Task: estimate the PBEsol result for the neutral Ag interstitial (Ag_i) in rock-salt InAs [Fm-3m] (In-rich environment, 32 atoms per supercell).
Answer: formation energy 0.5 eV